Calculated properties

According to BEEF-vdW, ScPtCuIn (space group F-43m) has a density of states N(E) averaged over approximately E$_F$ ± 0.2 eV of 0.558 states/eV per atom and a mean Fermi velocity ⟨v$_F$⟩ of 5.425 10⁵ m/s.

At the WC level, Zr3Nb3N4 (space group R32) shows a density of states N(E) averaged over approximately E$_F$ ± 0.2 eV of 0.524 states/eV per atom.